First-principles data

We ran HSE06 on r2SCAN+rVV10 geometries on rutile-structured TiO₂ with P-for-Ti and N-for-O substitutions (1 and 1, respectively, per 16-f.u. supercell) (lowest-energy config. found, stress = 0, SG Cm) (remark: not checked against measurements; the rutile cell is partly reconstructed; the rutile cell can't hold a distortion that may lower it) and found that its computed band gap is 3.47 eV.
We ran HSE06 on r2SCAN+rVV10 geometries on vacancy-compensated Eu-doped Hf₀.₅Zr₀.₅O₂ (monoclinic, P21/c) with 6.25% Eu on cation sites and 1.56% vacancies on O sites (fully relaxed, single Hf₁₅Zr₁₅Eu₂O₆₃ SQS) (remark: not checked against measurements; 4f levels left out) and found that its computed band gap (counting any defect levels) is 5.08 eV.
When CaO:Be (rock salt, 1 Be_Ca in 16 f.u.) (sp. gr. R3m, zero applied stress) is calculated with DD-PBE0 on r2SCAN+rVV10 geometries (remark: not checked against measurements), the computed band gap is 6.34 eV.
When rock salt GaN with Be on 16.7% of the cation sites and Ti on 16.7% of the cation sites (stress-free, one quasi-random Ga32Be8Ti8N48 cell) is calculated with DFT-LDA (remark: the same calculation in HSE06 missed its lab check), the computed band gap (counting any defect levels) is 1.46 eV.
When HfO₂ (polar orthorhombic Pca2₁) doped with Gd on 6.25% of the cation sublattice and charge-balanced by vacancies on 1.56% of O sites ((111)-oriented film at 0% biaxial strain, single Hf₃₀Gd₂O₆₃ special quasirandom structure, lowest unconstrained polarization-switching path found for 32 formula units) is calculated with HSE06 on r2SCAN+rVV10 geometries (remark: 4f levels left out), the computed band gap (at the transition state) is 5.91 eV.
When polar orthorhombic HfO₂ (space group Pca2_1) with 6.25% of the cations replaced by Ba and 12.5% by Nb (fully relaxed, single Hf₂₆Nb₄Ba₂O₆₄ SQS) is calculated with r2SCAN+rVV10 (remark: not checked against measurements), the computed band gap (counting any defect levels) is 2.76 eV.
When polar orthorhombic Hf₀.₅Zr₀.₅O₂ (space group Pca2_1) with 6.25% of the cations replaced by Y and 6.25% by Ta (epitaxially strained to the (001) plane of the polar phase at +2% biaxial strain, in its own lowest-energy orientation, single Hf₁₄Zr₁₄Y₂Ta₂O₆₄ SQS) is calculated with DFT-LDA (remark: not checked against measurements), the computed band gap (counting any defect levels) is 3.67 eV.
We ran r2SCAN meta-GGA on rock salt AlN with B on 4.17% of the cation sites and La on 4.17% of the cation sites (stress-free, one quasi-random Al44B2La2N48 cell) (remark: the same calculation in HSE06 missed its lab check) and found that its computed band gap (counting any defect levels) is 4.03 eV.
When a rutile cell of 16 TiO₂ formula units in which 2 In and 1 Mo occupy Ti sites (lowest-energy config. found, stress σ = 0, s.g. P1) is calculated with DD-PBE0 on r2SCAN+rVV10 geometries (remark: not checked against measurements; the rutile cell can't hold a distortion that may lower it), the computed band gap is 2.95 eV.
When HfO₂ (polar orthorhombic Pca2₁) doped with Y on 6.25% of the cation sublattice and charge-balanced by vacancies on 1.56% of O sites (epitaxially strained to the (111) plane of the polar phase at 0% biaxial strain, in its own lowest-energy orientation, single Hf₃₀Y₂O₆₃ SQS) is calculated with HSE06 on r2SCAN+rVV10 geometries (remark: not checked against measurements), the computed band gap (counting any defect levels) is 4.94 eV.
We ran HSE06 on r2SCAN+rVV10 geometries on a bilayer of MoSiGeN4 (N-Ge-N-Mo-N-Si-N from the bottom) on MoSiGeN4 (N-Si-N-Mo-N-Ge-N from the bottom) in AbBcBbA BcCaCcB stacking (stacking order: bottom → top, anions: uppercase) (remark: not checked against measurements) and found that its computed band gap is 1.73 eV.
When bilayer of CdI₂-type ZnCl₂ on PtS₂ in parallel AbC AbC stacking (sites lettered from the bottom) (site letters run upward, cations lowercase and anions uppercase, layers constrained to equal in-plane lattice constants) is calculated with optB86b-vdW (remark: not checked against measurements), the computed band gap is 1.75 eV.
We ran HSE06 on r2SCAN+rVV10 geometries on wurtzite GaN alloyed with Ca and Si at 16.7% and 16.7% of the cation sites, respectively ((0001)-oriented film at +2% biaxial strain, single Ga₃₂Ca₈Si₈N₄₈ special quasirandom structure, lowest unconstrained polarization-switching path found for 48 formula units) and found that its computed band gap (at the transition state) is 2.49 eV.
When bilayer GaSe-structure In₂SeTe in AbbA BccB stacking with Te faces meeting at the interface (Se-In-In-Te below, Te-In-In-Se above) (stacking order: bottom → top, anions: uppercase) is calculated with HSE06 on r2SCAN+rVV10 geometries (remark: not checked against measurements), the computed band gap is 1.58 eV.
When the Ruddlesden-Popper phase Sr₅Ti₄O₁₃ ((001) film clamped to the lattice of LaNiO3, space group Ccce) is calculated with DD-PBE0 on r2SCAN+rVV10 geometries (remark: not checked against measurements), the computed band gap is 3.61 eV.
We ran HSE06 hybrid DFT on wurtzite ZnS with Ca on 41.7% of the cation sites (stress-free, one quasi-random Zn28Ca20S48 cell) (remark: this method missed its lab check) and found that its computed band gap (counting any defect levels) is 3.28 eV.
When polar orthorhombic (Pca21) HfO2 with La on 6.25% of the cation sites and compensating vacancies on 1.56% of the O sites ((111) film at +3% biaxial strain, one quasi-random Hf30La2O63 cell, uniform polarization reversal through the tetragonal structure) is calculated with HSE06 on r2SCAN+rVV10 geometries (remark: the tetragonal structure is no minimum here, so the path may pass by others), the computed band gap (at the transition state) is 4.90 eV.
When rock salt ZnO with Ga on 12.5% of the cation sites and compensating vacancies on 6.25% of the cation sites (stress-free, one quasi-random Zn39Ga6O48 cell) is calculated with HSE06 on r2SCAN+rVV10 geometries (remark: this method missed its lab check), the computed band gap (counting any defect levels) is 2.87 eV.
When antipolar orthorhombic (Pbca) ZrO2 (clamped to the polar phase's (101) plane at +1% biaxial strain, in its own lowest orientation) is calculated with r2SCAN meta-GGA (remark: not checked against measurements), the computed band gap is 4.28 eV.
We ran DFT-LDA on vacancy-compensated Sr-doped Hf₀.₂₅Zr₀.₇₅O₂ (monoclinic, P21/c) with 6.25% Sr on cation sites and 3.12% vacancies on O sites (fully relaxed, single Zr₂₃Hf₇Sr₂O₆₂ SQS) (remark: not checked against measurements) and found that its computed band gap (counting any defect levels) is 3.59 eV.
We ran HSE06 on r2SCAN+rVV10 geometries on Hf₀.₅Zr₀.₅O₂ (polar orthorhombic Pca2₁) doped with Ba on 3.12% of the cation sublattice and charge-balanced by vacancies on 1.56% of O sites (epitaxially strained to the (001) plane of the polar phase at +1% biaxial strain, in its own lowest-energy orientation, single Zr₁₆Hf₁₅BaO₆₃ SQS) (remark: not checked against measurements) and found that its computed band gap (counting any defect levels) is 5.40 eV.
We ran HSE06 on r2SCAN+rVV10 geometries on Ca/Hf co-substituted AlN in the layered hexagonal phase, kept flat, with cation-site fractions of 16.7% and 16.7%, respectively (pinned to the wurtzite polymorph's (0001) surface mesh, biaxial in-plane strain of +3%, cation disorder from a single Al₃₂Ca₈Hf₈N₄₈ SQS) (remark: this method missed its lab check) and found that its computed band gap (counting any defect levels) is 1.89 eV.
When a 5-layer stack of InSe in AbbA BccB AbbA BccB CaaC stacking (stacking order: bottom → top, anions: uppercase) is calculated with DFT-LDA (remark: not checked against measurements), the computed band gap is 0.59 eV.
We ran HSE06 hybrid DFT on vacancy-compensated Eu-doped ZrO₂ (monoclinic, P21/c) with 12.5% Eu on cation sites and 3.12% vacancies on O sites (fully relaxed, single Zr₂₈Eu₄O₆₂ SQS) (remark: not checked against measurements; 4f levels left out) and found that its computed band gap (counting any defect levels) is 5.17 eV.